At the r2SCAN+rVV10 level, Al_4 cluster supported on a MoSe2 monolayer (adsorption only, no surface reaction) (remark: this method missed its lab check) shows a flat-lying to heaped or upright conversion energy of 0.63 eV.
At the HSE06 hybrid DFT level, silicon dangling bond with two Si neighbors and one O neighbor, near the interface between Si(001) and HfSiO4 (0.7 Å into the Si from interface 1, the upper (001) face of Si against HfSiO4, total charge 0, reaction: Si-H + HF → Si-F + H2) (remark: one path at one site in one model; not checked against measurements) shows an initial state (IS) energy with the noninteracting neutral passivated defect and HF gas molecule as the reference of 0.24 eV, a ΔETS relative to a lone neutral passivated DB and HF gas of 0.86 eV, a ΔE of the final state (reference: passivated site alone at q = 0 and free HF) of -0.74 eV and a reaction energy from isolated reactants to isolated products of -1.07 eV.
At the ωB97M-V/SMD//B3LYP-D4 with no outer waters level, the aqueous conversion of [WO(C2HO4)(C2O4)2(H2O)]⁻ (pentagonal bipyramidal, singlet, ligand bound by 5 carboxyl O, protonated at carboxyl O) to [WO(C2HO4)(C2O4)2]⁻ (pentagonal bipyramidal, singlet, ligand bound by 6 carboxyl O, protonated at carboxyl O) (balanced by liquid water; ligand, in any protonation state: oxalate) (remark: not checked against measurements) shows a change in standard Gibbs free energy at 25 °C of -3.0 kJ mol⁻¹.
According to ωB97M-V//ωB97X-D3(BJ), the gas-phase dissociation LaCl2(NEt2)⁺ → LaCl(NEt2)⁺ (rearranged) + Cl (remark: not checked against measurements) has a 0 K dissociation energy of 2.98 eV.
At the ωB97M-V//r2SCAN+rVV10 level, BCl3 adsorbed on Ge(110), with one H on each top Ge atom (coverage 0.74 per nm², intact) (remark: not checked against measurements) shows an adsorption energy (negative if bound) of -0.33 eV.
At the rev-vdW-DF2 level, the Si3H8* → SiH3SiH2SiH2* + H* step on Ni-terminated δ-Ni2Si(100), indexed with b < a < c, at an Cl precoverage of 5.7 nm⁻² (supercell area of 1.05 nm²) (remark: this method missed its lab check on clean surfaces' barriers; an adsorbed state may be short-lived; it may split as it lands) shows an Ea from the adsorbed reactant of 0.13 eV.
At the HSE06 ΔSCF on r2SCAN+rVV10 geometries level, a C atom (in a molecule with no bond to the surface; bonded to 3 H and C; 2.2 Å above the adsorbate-free surface's top heavy atom) of intact adsorbed Hf(MeCp)2Me(OMe) on α-cristobalite SiO2(101) slab terminated by 2.4 Me3SiO and 2.4 OH groups per nm² of surface (0.61 nm⁻² coverage) (remark: its lab check passed, but had no case like this; one of several forms of this termination) shows a C 1s core ionization energy (relative to the vacuum level of the surface with no adsorbate, calibrated using one experimental peak) of 289.71 eV.
According to rev-vdW-DF2, the band of the skeletal bend at CH bonded to two C and two Mo (mixed with the Mo-C stretch of CH bonded to two C and Mo; the lower in wavenumber of 2 such; 2 modes per cell) at the reacting site after the step aniline → NHPh* + H* (aniline dissociates at a bond to H) on pristine Mo(110) slab (1.1 nm² surface cell) (remark: such values missed their lab check in r2SCAN+rVV10; the product may have lower forms) has an intensity-weighted mean harmonic frequency of 501 cm-1.
At the r2SCAN meta-GGA level, a magnesium–boron defect pair (MgGa–BGa) in GaN (gallium nitride) (charge 0, C1 symmetry, local vibrational mode: the 4th highest of 9, mostly of atoms other than the defect's B, in a phonon gap) (remark: its lab check passed, but had no case like this) shows a harmonic vibrational wavenumber of 517 cm-1.
At the rev-vdW-DF2 level, the elementary step RhCl(CO)2* + O* ⟶ RhCl(CO)* + CO2* on O-precovered Rh(211) at 7.5 O per nm² (supercell area of 1.07 nm²) (remark: this method missed its lab check on clean surfaces' barriers; the barrier may be too high, as the path starts above the reactants' lowest state; the layer rearranges into a higher form than its reference, and a lower one may exist; the clean surface's value is doubtful; the barrier may be too low, as DFT didn't follow the whole path; it binds differently on the clean surface) shows a change in transition-state energy from the clean surface, with both energies relative to the gas of 3.08 eV.
According to DFT (PBEsol), a free-standing 0.8 nm thick (111) film of Ni (space group Fm-3m) (4 atomic layers, 300 K, current along [1-21]) (remark: not checked against measurements) has a ballistic electrical conductance per unit transverse length of 15.5 G₀/nm, a Sharvin conductance per unit cross section GSh/A of 1.50 ×10¹⁵ S/m², a ballistic conductance per unit area normalised by its bulk value of 0.790, a σ/σ_bulk (same constant τ) of 0.855 and a relative contribution of the majority spin channel to the total ballistic conductance of 34 %.
According to DD-PBE0 on HSE06 geometries, a sulfur–calcium defect pair (SN–CaAl) in AlN (aluminum nitride) (charge +1, spin 1/2, about Cs symmetry, nucleus: Ca with 4 N at 2.16 to 2.47 Å and 1 S at 2.47 Å, part of the defect, 2.18 Å from the atom with the most spin) (remark: the isotropic part lacks core polarization) has an a_iso for calcium-43 of -12.2 MHz and an anisotropic ⁴³Ca hyperfine constant b (A∥ = a + 2b) of -9.58 MHz.